First-principles data

| compound | case | functional | remark | energy barrier for silicon-vacancy migration parallel to [001] [eV] | energy barrier for silicon-vacancy migration parallel to [1$\bar{2}$0] [eV] | diffusion barrier of the Si self-interstitial along [001] [eV] | diffusion barrier of the Si self-interstitial along [1$\bar{2}$0] [eV] |
|---|---|---|---|---|---|---|---|
| Si self-diffusion along the Σ5 (210)[001] symmetric tilt grain boundary in diamond-cubic Si | charge 0 | PBEsol | not checked against measurements; a lower path may exist | 1.50 | 1.69 | 0.66 | 0.66 |